Formula & Symmetry & System & Functional & Mean distance to the closest neighbouring atom [Å] & ⟨d$_{NN}$⟩ (Mn site, 6-fold coordination) [Å] \\
\hline
cubic Mn$_2$Sc & Fd-3m, no. 227 & using the ScOs$_2$ cell parameters & PBEsol & 2.736 & 2.587 \\